At the DFT-PBEsol level, Ta3GeSi5 (C2) shows a softest optical mode frequency at q = 0 (negative if unstable) of 100.0 cm^-1.

According to Stillinger-Weber (force field), the (010) surface of Cd5SSe2Te2 (Cm) (8.8 Å thin film) has a specific surface energy of 0.69 J/m².

At the DFT-HSE06 level, Sr3CaO4 (Pm-3m) shows a Voigt-Reuss-Hill Poisson ratio ν_VRH of 0.232, an isotropic aggregate VP of 6.266 km/s, a transverse elastic wave velocity in the polycrystal of 3.703 km/s and a Debye temperature from elastic wave velocities of 480.1 K.

At the DFT-PBEsol level, a neutral missing Bi atom (v_{Bi}) (site 1 of 2) in NaRuBi2O6 (R3) (simulation box of 30 atoms) shows a density of states within about 0.4 eV of the Fermi energy of 0.499 states/eV per atom.